clean Al(111), Hf atom (bonded to 3 N and 5 C) of intact adsorbed HfCp(NMe2)3, adsorbed at an areal density of 0.91/nm²
functional: r2SCAN+rVV10
minimum bond distance r_min(Hf–N): 2.00 angstrom
distance from Hf to its farthest bonded N neighbor: 2.28 angstrom
minimum bond distance r_min(Hf–C): 2.49 angstrom
distance from Hf to its farthest bonded C neighbor: 2.53 angstrom
perpendicular height above the outermost heavy atom of the adsorbate-free substrate: 4.3 angstrom

Ru(0001)-(1×1)-H with H in all fcc hollows, Hf atom (in C16H41HfN4, which has no bond to the surface; bonded to 4 N) of reacted Hf(NEt2)4 (turned into C16H41HfN4 (with H from the slab, with no bond to the surface)), adsorbed at an areal density of 0.63/nm²
functional: r2SCAN+rVV10
remark: other products may be lower
minimum bond distance r_min(Hf–N): 2.00 angstrom
distance from Hf to its farthest bonded N neighbor: 2.31 angstrom
perpendicular height above the outermost heavy atom of the adsorbate-free substrate: 4.9 angstrom